PBEsol gives tetragonal Zr5AlSn2 (space group No. 140) a ΔH_f of -0.58 eV per atom. HSE06 gives tetragonal Sr3Al2O6 (tristrontium aluminate) (space group No. 139) a ΔH_f of -2.98 eV per atom. As measured, Sr3Al2O6 (Pa-3) has a formation enthalpy of -844.79 kcal/mol (298 K). r2SCAN predicts that rhombohedral Fe6Ga (space group No. 166) has a ΔH_f of -0.07 eV per atom. HSEsol gives tetragonal K2HgGeSe4 (space group No. 121) a ΔH_f of -0.81 eV per atom. r2SCAN gives monoclinic K2BeO2 (space group No. 14) a ΔH_f of -2.01 eV per atom. r2SCAN predicts that cubic Sc2Ir6B (space group No. 225) has a ΔH_f of -0.82 eV per atom. r2SCAN predicts that tetragonal Sr2MgIrO6 (space group No. 87) has a ΔH_f of -2.33 eV per atom. r2SCAN gives orthorhombic BaZr2O5 (space group No. 63) a ΔH_f of -3.57 eV per atom. r2SCAN+rVV10 gives BaCaMgBi2 (space group Cmc21) a ΔH_f of -1.01 eV per atom. r2SCAN+U gives cubic MgCo2O4 (magnesium cobaltite) (space group No. 227) a ΔH_f of -1.78 eV per atom. r2SCAN+rVV10 gives rhombohedral Rb3Ag3Bi2 (space group No. 166) a ΔH_f of -0.30 eV per atom. HSE06 gives orthorhombic SrLaAlO4 (strontium lanthanum aluminate) (space group No. 63) a ΔH_f of -3.25 eV per atom. r2SCAN predicts that triclinic ZnAuF5 (space group No. 2) has a ΔH_f of -1.79 eV per atom. r2SCAN predicts that Ti4ZnIn3 (space group P4/mmm) has a ΔH_f of -0.27 eV per atom. r2SCAN+rVV10 gives trigonal BaCu2GeSe4 (space group No. 152) a ΔH_f of -0.84 eV per atom. r2SCAN predicts that cubic Sc4CoAl (space group No. 216) has a ΔH_f of -0.28 eV per atom.